First-principles data

[PET-OMat-S (machine-learned potential)] Ta2TiVSi4 (space group P2/m): isotropic shear modulus μ (Hill approximation) = 45.76 GPa, Young's modulus (Voigt–Reuss–Hill average) = 123.8 GPa